DFT results

## 6-cation-layer brookite TiO₂(100) slab in vacuum, indexed on a 9.2 × 5.4 × 5.1 Å cell, with 1 NH3 taken up on each face per 28 Å² cell
r2SCAN+rVV10 results
remark: not checked against measurements; these methods wrongly put other TiO2 phases below rutile
energy relative to the bulk rutile (P42/mnm) phase and free NH3 at 0 K: 125.8 meV per cation
energy of the crystal that it was cut from relative to the bulk rutile (P42/mnm) phase: -15.8 meV per cation